DFT results

w-GaN:Nd with Nd at 16.7% of cation sites, relaxed lattice parameters and positions (zero stress), one Ga40Nd8N48 SQS, no configurational averaging; r2SCAN+rVV10; volume/cation 25.04 Å³; c/a 1.605; u_avg (wurtzite internal parameter) 0.3807
IrAl (Pm-3m), (111) surface, outer planes as cut: Al/Ir/Al/Ir at depths of 0.0/0.9/1.7/2.6 Å; RPBE//rev-vdW-DF2 (remark: not checked against measurements); surface energy per unit area (at mid-range chemical potentials) 1.7 J m-2
gas-phase dissociative ionization e⁻ + P(NMe2) → P + NMe2⁺ + 2 e⁻; r2SCAN-D4//ωB97X-D3(BJ) (remark: not checked against measurements; a ground state's spin is unsure; the ion is taken intact, though it has a lower isomer); 0 K thermochemical limit for the reaction 11.28 eV
bare hexagonal La2O3(0001), surface O atom (bonded to 4 La; 0.7 Å below the adsorbate-free surface's top heavy atom) beside reacted MeOH (split into CH3O (on La) and H (on La and O)), coverage 0.83 per nm²; PBEsol ΔSCF on r2SCAN+rVV10 geometries (remark: its lab check passed, but had no case like this; other products may be lower; a little less sure, as it converged slowly); O 1s binding energy (referenced to the vacuum level of the adsorbate-free surface, calibrated to one measured line) 533.39 eV
Nb(110) + 0.8 Br nm⁻² (terrace), etch step *NbBr + *Br → NbBr2(g) (the Nb is an adatom, and takes Br from the terrace), in-plane supercell area: 1.23 nm2; rev-vdW-DF2//r2SCAN+rVV10 (remark: not checked against measurements; its electronic state is in doubt; the open-shell product is less sure); energy change of reaction through to fully separated products 5.77 eV
gaseous BaH2, name: barium dihydride; binary-encounter-Bethe (BEB) theory on Hartree-Fock orbitals with an ωB97M-V threshold (remark: not checked against measurements; too low, as an outer core shell is left out); peak value of the total electron ionisation cross-section Q_ion 7.81 Å²; electron energy at the ionization cross section maximum 35 eV
C2H4/Mo(110), clean surface, coverage 0.89 × 10¹⁴ cm⁻², molecular state; r2SCAN+rVV10 (remark: at best metastable, as a reacted form is lower in r2SCAN+rVV10); slab deformation energy 0.14 eV; molecular deformation energy on adsorption 2.24 eV; adsorbate-surface interaction energy relative to the deformed fragments -4.42 eV; non-local van der Waals contribution to the adsorption energy -0.31 eV; ΔZPE_ads -0.03 eV; highest harmonic ν̃ of the adsorbate 3071 cm^-1
substitutional Si on the Ru site in the Ru(0001)/amorphous SiO2/Ru(0001) stack with 1.1 extra O atoms per nm², in the interfacial atomic layer of the electrode at interface 1, 1 O and 9 Ru nearest neighbours, areal density 10.5×10¹³ cm⁻²; PBEsol (remark: one site in one model; not checked against measurements); formation energy with electrons exchanged at the electrode Fermi level and atoms exchanged with silicon and hcp ruthenium -1.41 eV
2×1-reconstructed (100) face of silicon with one hydrogen atom chemisorbed on every dimer atom, band of the antisymmetric C-H stretch of CH2 bonded to C and Si (mixed with the antisymmetric C-H stretch of CH2 bonded to two C; one mode per cell) at the reacting site after the step Si-H* + Si(nPr)(OMe)3 → Si-Si(nPr)(OMe)2* + MeOH, slab model with a cell area of 1.2 nm²; rev-vdW-DF2 (remark: the product may have lower forms); mean bond distance of the stretching bonds 1.107 Å
amorphous In-Ga-Zn oxide (In:Ga:Zn = 5:1:6), Zn atom (bonded to 4 O; to 5 O without the defect; 3.46 Å from the defect) at interstitial H (charge -1; as a hydroxyl; nearest metals In at 2.6 Å, In at 2.7 Å, In at 2.7 Å, Zn at 2.8 Å and Ga at 2.9 Å); r2SCAN (remark: not checked against measurements; a learned potential made the glass; metals trap two of the electrons, and in HSE06 such forms are almost never as stable as charge +1; includes a lasting rearrangement of the glass; without the cell's charged background, about 0.2 eV higher per unit of positive charge; with the core hole its sign may differ); initial-state Zn 1s core-level binding energy shift relative to the Zn average in the defect-free film 0.01 eV; initial-state contribution to the Zn 1s binding energy shift, referenced to the same atom with no defect present -0.07 eV
amorphous Si3N4 with 4.3 NH2 and 4.3 NH per nm², reaction N-H* + MoO2Cl2 → N-MoO2Cl* + HCl at a full inhibitor layer of acetic acid (bound by AcOH + NH2* → C2H3O2* + NH3; 4.3 per nm²), 1.16 nm² cell, gas at 10 Pa; transition-state theory on ωB97M-V//r2SCAN+rVV10 (remark: not checked against measurements; its edge-sharing tetrahedra may be unusually reactive; one patch of a glass that a learned potential made; the slab has a lower form; with estimated vibrations); log10 of the net turnover frequency in s⁻¹ at 250 °C, neglecting competing reactions -5.0; log10 of the net turnover frequency in s⁻¹ at 400 °C, neglecting competing reactions -3.9; log10 of the net turnover frequency in s⁻¹ at 550 °C, neglecting competing reactions -3.2
gas-phase reaction MoO2Cl2 → MoOCl2 + O; r2SCAN-D4//PBE0-D3(BJ) (remark: not checked against measurements); bond-breaking enthalpy at 298 K 624.8 kJ mol⁻¹
L12 Mg3In; RPBE (remark: not checked against measurements); electron-phonon coupling constant λ 0.403; transport electron-phonon coupling constant λtr 0.347; ωln (log-averaged phonon frequency) 12.6 meV
amorphous indium gallium zinc oxide with an atomic ratio of In:Ga:Zn = 1:3:6, Zn atom (neighbours O at 1.95, 2.04, 2.10 and 2.28 Å; nearest metal Zn at 2.78 Å; 1.68 Å from the defect) at an O vacancy (charge +1; the missing O was bonded to 1 Ga and 3 Zn; nearest metals Zn at 1.7 Å, Zn at 1.7 Å, Zn at 2.5 Å, Ga at 2.8 Å and Zn at 3.1 Å); r2SCAN (remark: not checked against measurements; a learned potential made the glass; the isotropic part lacks core polarization; this form is never the stable one in HSE06); zinc-67 isotropic hyperfine constant 209 MHz; smallest-magnitude ⁶⁷Zn A-tensor principal component 200 MHz; principal ⁶⁷Zn hyperfine coupling constant of intermediate magnitude 203 MHz; ⁶⁷Zn hyperfine principal value (largest in magnitude) 225 MHz
gas-phase reaction Si(CH3)3(N(CH3)2) + Si(O)(OSiH3)3 → Si(CH2)(CH3)2(N(CH3)2) + Si(OH)(OSiH3)3, second reactant: a molecular model of a non-bridging oxygen, which is an Si-O radical; surface modeled: silica; transition-state theory with Eckart tunneling on r2SCAN-D4//ωB97X-D3(BJ) (remark: not checked against measurements; overstated, as the saddle lies below the reactants); log₁₀ of the second-order rate constant (cm³ molecule⁻¹ s⁻¹) in the infinite-pressure limit at 100 °C -12.1; log₁₀ of the second-order rate constant (cm³ molecule⁻¹ s⁻¹) in the infinite-pressure limit at 200 °C -13.3; log₁₀ of the second-order rate constant (cm³ molecule⁻¹ s⁻¹) in the infinite-pressure limit at 300 °C -14.1; log₁₀ of the second-order rate constant (cm³ molecule⁻¹ s⁻¹) in the infinite-pressure limit at 400 °C -14.6
MgO (100) surface, no adsorbates, reaction MgCl2(NH3)* + 2 H* (on O) → Mg vacancy holding 2 H + MgCl2(NH3)(g) at a top Mg atom (originally bonded to 5 O), in-plane supercell area: 1.41 nm2; rev-vdW-DF2//r2SCAN+rVV10 (remark: not checked against measurements; a state may be metastable); energy required for desorption of the etch product 2.56 eV
wurtzite GaN (P63mc, no. 186), As substitutional on N (As_N), most favourable atomic arrangement for each defect charge; HSE06 (remark: not checked against measurements); P_min (q = +1, EF at VBM), lowest principal value of the elastic dipole tensor Pij (P > 0 for expansion) 17.0 eV; intermediate principal value of the force dipole tensor (elastic dipole, positive for dilation of the crystal) in the +1 charge state, EF at the valence band top 23.1 eV; highest elastic dipole principal value for the defect with charge +1, Fermi level at the top of the valence band (expansion positive) 24.2 eV
α-quartz SiO2 (P3221), F on O's site next to Ge on Si's site, charge 0, spin 1/2, about C1 symmetry, nucleus: Ge with 3 O at 1.75 to 1.77 Å, part of the defect and with the most spin; HSE06 (remark: the isotropic part lacks core polarization); ⁷³Ge principal hyperfine coupling constant of smallest magnitude -692 MHz; principal HFCC A(⁷³Ge), intermediate in magnitude -692 MHz; principal ⁷³Ge HFCC of greatest magnitude -758 MHz
w-ZnO:Be with Be at 50% of cation sites, fully relaxed, one Zn24Be24O48 SQS, uniform switching through the layered hexagonal (P6_3/mmc) structure; r2SCAN+rVV10 (remark: not checked against measurements); ferroelectric switching barrier 223.7 meV per formula unit; E_reversed − E_initial (dopants fixed in place) -3.0 meV per formula unit; switched charge density along c divided by two (Ps) 101.2 μC cm⁻²
Pca2_1 HfO2 (010) slab in vacuum (8 cation layers), polar c axis, bare surfaces; LDA on r2SCAN+rVV10 geometries (remark: not checked against measurements); surface energy per unit area (mean of both faces) 2.1 J m-2; total energy relative to the bulk m-phase (P21/c) 486.4 meV per cation; energy of the uncleaved crystal above the bulk monoclinic phase (space group P21/c) 48.6 meV per cation; magnitude of the vacuum-level offset between the two faces 0.00 eV
the gas-phase oxidative addition Rh(CH2CHCH2)(CO)2 + HI → RhH(CH2CHCH2)I(CO)2; PBE0-D3(BJ)//ωB97X-D3(BJ) (remark: the same calculation in ωB97M-V missed its lab check on transition metals' reaction enthalpies; the path may end in a higher isomer of the product); ΔHr(T = 298 K) -60.8 kJ mol⁻¹
the reaction Ru(CH2CHCHCH)(PhEt)* → Ru(PhEt)* + CH2CHCHCH* on Ru(0001), PhEt: ethylbenzene; r2SCAN+rVV10//rev-vdW-DF2 (remark: this method puts whole depositions too far uphill); reaction energy for separately adsorbed reactants and products -0.37 eV
W(CO)6 adsorbed on TiN(111), with a full layer of O in the places of the next N, and H on one O in three, coverage 1.08 per nm², intact; r2SCAN+rVV10 (remark: not checked against measurements; an idealized termination); ΔE_ads (negative means binding) -0.53 eV
dissociative attachment process e + MoF4Cl → F⁻ + MoF3Cl in the gas phase; ωB97M-V//ωB97X-D3(BJ) (remark: not checked against measurements); 0 K thermochemical limit for the reaction 0.46 eV